Calculated properties

CoV2O6 [I4/mmm] / r2SCAN+U / density: 1.74 g/cm³
Cu2FeSiSe4 [I-42m] / DFT-r2SCAN / density: 5.19 g/cm³ / cohesive energy: 3.78 eV/atom
V2Si2O7 [C2/m] / DFT-r2SCAN / density: 3.78 g/cm³ / cohesive energy: 6.30 eV/atom
SrPb [Cmcm] / DFT-r2SCAN / density: 6.70 g/cm³ / energy above competing phases: -63 meV/atom / cohesive energy: 3.03 eV/atom / states at Fermi level: 0.34 per eV per atom
Er2Rh3Ga [R-3m] / DFT-r2SCAN / density: 11.36 g/cm³ / energy above competing phases: -24 meV/atom / states at Fermi level: 0.42 per eV per atom
ZrCu4In [F-43m] / DFT-r2SCAN / density: 8.75 g/cm³ / cohesive energy: 4.10 eV/atom / states at Fermi level: 0.53 per eV per atom
KBF2(OH)2 [P2_12_12_1] / r2SCAN+rVV10 / density: 2.30 g/cm³ / cohesive energy: 4.69 eV/atom
Li3Fe4S7 [R3] / DFT-r2SCAN / density: 2.84 g/cm³ / cohesive energy: 4.00 eV/atom
LaAu2 [P6/mmm] / DFT-r2SCAN / density: 12.13 g/cm³ / energy above competing phases: -49 meV/atom / cohesive energy: 4.48 eV/atom / states at Fermi level: 0.72 per eV per atom
Sn [C222_1] / DFT-r2SCAN / density: 5.41 g/cm³ / cohesive energy: 3.21 eV/atom; vs measured: Sn (I41/amd): cohesive energy = 3.13 eV per atom; Sn (phase not stated): density = 7.3 g/cm³ (293 K, higher of two allotrope values)
ordered W0.5Mo0.5Cl3 [P1] / r2SCAN+rVV10 / density: 4.58 g/cm³ / energy above competing phases: 5 meV/atom / cohesive energy: 3.93 eV/atom
chalcopyrite BeSiN2 / DFT-r2SCAN / density: 3.25 g/cm³ / energy above competing phases: -141 meV/atom / cohesive energy: 5.91 eV/atom; vs measured: BeSiN2 (wurtzite, P63mc): density = 3.12 g/cm³ (pycnometric)
T-YTaO4 [I4_1/a] / DFT-r2SCAN / density: 7.49 g/cm³ / energy above competing phases: 15 meV/atom / cohesive energy: 7.45 eV/atom; vs measured: YTaO4 (phase not stated): density = 7.5 g/cm³ (Nb-activated phosphor)
ScHS [P-6m2] / DFT-r2SCAN / density: 3.47 g/cm³ / energy above competing phases: -62 meV/atom / cohesive energy: 4.67 eV/atom
LuIr3 [Pm-3m] / DFT-PBE / density: 19.24 g/cm³ / energy above competing phases: 128 meV/atom / cohesive energy: 7.01 eV/atom / states at Fermi level: 1.22 per eV per atom
CoPd2Be3 [P4/mmm] / DFT-r2SCAN / density: 8.08 g/cm³ / cohesive energy: 4.50 eV/atom / states at Fermi level: 0.247 per eV per atom
PtCd3Zn [P2_13] / r2SCAN+rVV10 / density: 11.35 g/cm³ / energy above competing phases: -4 meV/atom / cohesive energy: 2.64 eV/atom / states at Fermi level: 0.20 per eV per atom
TmAg2Tl [Fm-3m] / DFT-r2SCAN / density: 11.73 g/cm³ / energy above competing phases: 25 meV/atom / states at Fermi level: 0.30 per eV per atom
MgIn2Te4 [I-42m] / r2SCAN+rVV10 / density: 5.15 g/cm³ / energy above competing phases: 109 meV/atom / cohesive energy: 2.94 eV/atom; vs measured: density = 5.39 g/cm³ (β-Cu2HgI4 type)
Sc2ZnSi2 [P4/mbm] / DFT-r2SCAN / density: 4.09 g/cm³ / cohesive energy: 4.48 eV/atom / states at Fermi level: 0.24 per eV per atom
RuGe4P4 [P1] / DFT-r2SCAN / density: 5.24 g/cm³ / energy above competing phases: 34 meV/atom / cohesive energy: 4.19 eV/atom
CaScAs2 [R-3m], spin-unpolarized / DFT-r2SCAN / density: 4.17 g/cm³ / cohesive energy: 4.27 eV/atom / states at Fermi level: 0.52 per eV per atom
MnFe3SbAs [P4mm] / DFT-r2SCAN / density: 7.43 g/cm³ / cohesive energy: 3.79 eV/atom / states at Fermi level: 0.624 per eV per atom
B27 FeB / DFT-r2SCAN / density: 6.81 g/cm³ / energy above competing phases: 20 meV/atom / states at Fermi level: 0.42 per eV per atom; vs measured: density = 6.75 g/cm³